quartz (silicon dioxide) (space group P3<sub>2</sub>21), B-F pair (B<sub>Si</sub>–F<sub>O</sub>), charge -1, spin 1/2, about C1 symmetry, nucleus: O with 2 Si at 1.61 Å, 3.91 Å from the atom with the most spin | PBEsol on HSE06 geometries (remark: this charge is never the stable one) | ¹⁷O hyperfine coupling (A<sub>xx</sub> + A<sub>yy</sub> + A<sub>zz</sub>)/3: -6.64 MHz | b(¹⁷O) in A∥ = a + 2b: -0.74 MHz | quadrupolar coupling constant χ of oxygen-17: -5.07 MHz | net unpaired spin inside the atomic Voronoi polyhedron: 0.005 electrons
θ-Al2O3 (space group C2/m), vacancy of O, charge +1, spin 1/2, on the O site with 3 Al at a mean 1.83 Å, about Cs symmetry, nucleus: O with 4 Al at 1.84 to 1.99 Å, 4.19 Å from the atom with the most spin | DD-PBE0 on HSE06 geometries (remark: this charge is never the stable one) | ¹⁷O hyperfine coupling (A<sub>xx</sub> + A<sub>yy</sub> + A<sub>zz</sub>)/3: -22.4 MHz | b(¹⁷O) in A∥ = a + 2b: -3.29 MHz | quadrupolar coupling constant χ of oxygen-17: -1.80 MHz | net unpaired spin inside the atomic Voronoi polyhedron: 0.025 electrons
monoclinic hafnia, interstitial Li atom (Li<sub>i</sub>), charge 0, spin 1/2, about C1 symmetry, nucleus: O with 4 Hf at 2.12 to 2.28 Å, 2.13 Å from the atom with the most spin | HSE06 hybrid DFT (remark: this charge is never the stable one) | ¹⁷O hyperfine coupling (A<sub>xx</sub> + A<sub>yy</sub> + A<sub>zz</sub>)/3: -2.11 MHz | b(¹⁷O) in A∥ = a + 2b: -7.08 MHz | quadrupolar coupling constant χ of oxygen-17: -0.60 MHz | asymmetry parameter of the electric-field-gradient (EFG) tensor: 0.39 | net unpaired spin inside the atomic Voronoi polyhedron: 0.088 electrons | p-orbital spin population in the atom's PAW sphere: 0.019 electrons
β-Ga2O3 (space group C2/m), N on O's site next to a vacancy of O, charge 0, spin 1/2, on the O site with 3 Ga at a mean 1.91 Å and the O site with 4 Ga at a mean 2.01 Å, about Cs symmetry, nucleus: O with 3 Ga at 1.83 to 1.94 Å, 4.3 Å from the atom with the most spin | r2SCAN on HSE06 geometries (remark: this charge is never the stable one; in a test radical the isotropic part was over 25% off the all-electron value) | ¹⁷O hyperfine coupling (A<sub>xx</sub> + A<sub>yy</sub> + A<sub>zz</sub>)/3: -10.6 MHz | b(¹⁷O) in A∥ = a + 2b: -0.51 MHz
ZnO (zinc(II) oxide), Zn-site Ag (Ag<sub>Zn</sub>), charge +1, spin 1, about Cs symmetry, nucleus: O with 4 Zn at 1.95 to 1.98 Å, 5.1 Å from the atom with the most spin, mean of 2 alike | HSE06 hybrid DFT | ¹⁷O hyperfine coupling (A<sub>xx</sub> + A<sub>yy</sub> + A<sub>zz</sub>)/3: -1.08 MHz | b(¹⁷O) in A∥ = a + 2b: -1.74 MHz | quadrupolar coupling constant χ of oxygen-17: -0.52 MHz | asymmetry parameter of the electric-field-gradient (EFG) tensor: 0.38 | net unpaired spin inside the atomic Voronoi polyhedron: 0.019 electrons | p-orbital spin population in the atom's PAW sphere: 0.018 electrons
bixbyite indium(III) oxide (space group Ia-3), F-vacancy pair (F<sub>O</sub>–V<sub>In</sub>), charge -1, spin 1/2, on the In site with 6 O at a mean 2.19 Å, about C1 symmetry, nucleus: O with 3 In at 2.10 to 2.11 Å, 2.99 Å from the atom with the most spin | DD-PBE0 on HSE06 geometries (remark: this charge is never the stable one) | ¹⁷O hyperfine coupling (A<sub>xx</sub> + A<sub>yy</sub> + A<sub>zz</sub>)/3: -5.32 MHz | b(¹⁷O) in A∥ = a + 2b: -5.02 MHz | quadrupolar coupling constant χ of oxygen-17: 3.83 MHz | net unpaired spin inside the atomic Voronoi polyhedron: 0.026 electrons
anatase TiO2 (space group I41/amd), Al on Ti's site next to a vacancy of O, charge +2, spin 1/2, about C1 symmetry, nucleus: O with 3 Ti at 1.93 to 1.99 Å, 2.71 Å from the atom with the most spin | DD-PBE0 on HSE06 geometries (remark: the defect's images may have set the spin's place) | ¹⁷O hyperfine coupling (A<sub>xx</sub> + A<sub>yy</sub> + A<sub>zz</sub>)/3: -8.41 MHz | b(¹⁷O) in A∥ = a + 2b: -7.69 MHz | quadrupolar coupling constant χ of oxygen-17: -1.13 MHz | net unpaired spin inside the atomic Voronoi polyhedron: 0.045 electrons
MgO (magnesia), H-H pair (H<sub>i</sub>–H<sub>i</sub>), charge +1, spin 1/2, about D2h symmetry, nucleus: O with 1 H at 1.11 Å and 4 Mg at 2.02 to 2.14 Å, with the most spin, mean of 2 alike | PBEsol on HSE06 geometries (remark: this charge is never the stable one) | ¹⁷O hyperfine coupling (A<sub>xx</sub> + A<sub>yy</sub> + A<sub>zz</sub>)/3: -179 MHz | b(¹⁷O) in A∥ = a + 2b: -35.4 MHz | quadrupolar coupling constant χ of oxygen-17: -4.98 MHz | net unpaired spin inside the atomic Voronoi polyhedron: 0.205 electrons
monoclinic zirconium dioxide, C-vacancy pair (C<sub>O</sub>–V<sub>O</sub>), charge +1, spin 1/2, on the O site with 4 Zr at a mean 2.21 Å and the O site with 3 Zr at a mean 2.09 Å, about C1 symmetry, nucleus: O with 4 Zr at 2.14 to 2.34 Å, 2.67 Å from the atom with the most spin | r2SCAN on HSE06 geometries (remark: this charge is never the stable one; in a test radical the isotropic part was over 25% off the all-electron value) | ¹⁷O hyperfine coupling (A<sub>xx</sub> + A<sub>yy</sub> + A<sub>zz</sub>)/3: -30.2 MHz | b(¹⁷O) in A∥ = a + 2b: -10.4 MHz
HfZrO<sub>4</sub> (HZO) (space group Pc), Hf-site Al (Al<sub>Hf</sub>), polar orthorhombic phase, Hf and Zr in alternate (001) planes, charge +1, spin 1, about C1 symmetry, nucleus: O with 1 Al at 1.94 Å, 1 Zr at 2.41 Å and 1 Hf at 2.57 Å, with the most spin | HSE06 hybrid DFT (remark: a lower, rearranged state exists) | ¹⁷O hyperfine coupling (A<sub>xx</sub> + A<sub>yy</sub> + A<sub>zz</sub>)/3: -27.5 MHz | b(¹⁷O) in A∥ = a + 2b: -64.4 MHz | quadrupolar coupling constant χ of oxygen-17: -14.2 MHz | asymmetry parameter of the electric-field-gradient (EFG) tensor: 0.29 | net unpaired spin inside the atomic Voronoi polyhedron: 0.900 electrons | s contribution to the site's PAW-sphere spin magnetisation: 0.014 electrons
InGaZnO4 (space group P2/m), S on O's site, Ga and Zn ordered in rows, charge +3, spin 1/2, on the O site with 3 In and 1 Zn at a mean 2.12 Å, about C1 symmetry, nucleus: O with 2 Zn at 1.85 to 1.97 Å and 1 Ga at 1.86 Å, 3.37 Å from the atom with the most spin | HSE06 hybrid DFT (remark: this charge is never the stable one) | ¹⁷O hyperfine coupling (A<sub>xx</sub> + A<sub>yy</sub> + A<sub>zz</sub>)/3: -11.0 MHz | b(¹⁷O) in A∥ = a + 2b: -6.11 MHz | quadrupolar coupling constant χ of oxygen-17: 4.23 MHz | asymmetry parameter of the electric-field-gradient (EFG) tensor: 0.83 | net unpaired spin inside the atomic Voronoi polyhedron: 0.036 electrons | s contribution to the site's PAW-sphere spin magnetisation: 0.002 electrons
Si2N2O (space group Cmc21), vacancy of O next to a vacancy of Si, charge 0, spin 1, about C1 symmetry, nucleus: O with 2 Si at 1.61 to 1.64 Å, 5.21 Å from the atom with the most spin | DD-PBE0 on HSE06 geometries (remark: the ground state is unsure) | ¹⁷O hyperfine coupling (A<sub>xx</sub> + A<sub>yy</sub> + A<sub>zz</sub>)/3: -2.31 MHz | b(¹⁷O) in A∥ = a + 2b: -1.14 MHz | quadrupolar coupling constant χ of oxygen-17: -5.39 MHz | net unpaired spin inside the atomic Voronoi polyhedron: 0.011 electrons